Simulation summary

decomposition Al(CH3)Br2* → Al(CH3)Br* + Br* over Al-terminated γ-TiAl(110)
functional: rev-vdW-DF2
remark: this method missed its lab check
forward activation barrier from the adsorbed reactant: 0.11 eV
TS energy vs. gas-phase reactant: -1.69 eV

Y-substituted wurtzite Ga0.75Sc0.25N (16.7% cation-site substitution), stress-free, one quasi-random Ga28Sc12Y8N48 cell, lowest unconstrained path found for polarization reversal in 48 formula units
functional: r2SCAN+rVV10
remark: not checked against measurements
barrier height for polarization switching: 60.6 meV per formula unit